DFT results

Within rSCAN, Ba2SrHf2TiO9 (space group Cmmm) (remark: doubtful: it includes the strain energy of another functional's geometry) is found to have a formation energy of -3.65 eV per atom. Within DFT (PBE), the (100) surface plane of Ta2Si (space group I4/mcm) (thickness t = 9.2 Å) (remark: doubtful: it includes the strain energy of another functional's geometry) is found to have a surface energy of 3.14 J/m². The (100) surface plane of GaAl5As6 (space group C2/m) (thickness t = 13.4 Å) was studied in DFT (r2SCAN) (remark: doubtful: it includes the strain energy of another functional's geometry), where its surface energy equals 0.62 J/m². Ti4CN3 (space group Pmmm) was studied in DFT (LDA), where its lattice constant a equals 2.970 Å, its lattice constant b equals 4.184 Å and its lattice constant c equals 5.943 Å. A slab model of the (001) surface of CoPtNi (~13 Å slab cut parallel to the {0001} planes of the hexagonal parent structure) was studied in DFT (PBEsol), where its calculated band gap equals 0.00 eV. Substitutional Se on the Te site in TaTe2 (space group P63/mmc) (on 1 of 16 sublattice sites) was studied in PBE+D3(BJ) (remark: doubtful: the cells may differ in a second way, such as a distortion that only some of them made, so their differences needn't come from the stated change), where its substitution energy equals -0.74 eV. Within DFT (PBE), the (110) surface plane of TiPtSi (space group F-43m) (thickness t = 6.3 Å) is found to have a mean distance to the nearest neighbour of 2.481 Å, a distance between the film's outermost nuclei of 4.231 Å and a shortest distance between two atoms of 2.426 Å. Within DFT (r2SCAN), the (001) surface plane of S-MgCuAl2 (thickness t = 7.0 Å) is found to have a density of states within about 0.2 eV of the Fermi level of 0.385 states/eV per atom. Within DFT (LDA), the (010) surface plane of ordered BiSbSe1.5Te1.5 (space group Cm) (thickness t = 8.4 Å) is found to have a calculated band gap of 0.81 eV. Within DFT (PBEsol), the (001) surface of Pt3Pd2 (space group C2/m) (13.1 Å film) is found to have a mean distance to the nearest neighbour of 2.695 Å, a distance between the film's outermost nuclei of 11.99 Å and a shortest distance between two atoms of 2.651 Å. BiSbTe (space group P3m1) was studied in DFT (PBEsol) (remark: without LO-TO splitting), where its highest zone-center phonon frequency equals 152 cm⁻¹. A slab model of the (110) surface of Li (~7 Å thick, outermost Li replaced by Ca) was studied in LDA (VWN)+SOC, where its calculated band gap equals 0.00 eV. The (001) surface plane of K2NiF4-type Ba2PbO4 (thickness t = 13.4 Å) was studied in DFT (PBE), where its surface energy equals 0.53 J/m². Within rev-vdW-DF2, neutral Sn on the Se site (next to 3 Bi and 3 Sb) in SnBiSbSe4 (space group R3m) (calculated in a cell of 28 atoms) is found to have a mean outward shift of the defect site's first shell of neighbours of 0.000 Å and a largest shift of a host atom of 0.304 Å. When CaSi2 (C12, R-3m) is measured, the formation enthalpy is -151 kJ/mol (298 K). Within MACE-MPA-0 (machine-learned potential), EuGe2-type CaSi2 is found to have a formation energy of -0.38 eV per atom. Within DFT (PBEsol), substitutional B on the C site (site 2 of 7) in SnSi6C7 (space group R3m) (4.76% B doping) (remark: doubtful) is found to have a net spin moment of the cell of 0.120 μB and a largest spin moment on one atom of 0.021 μB.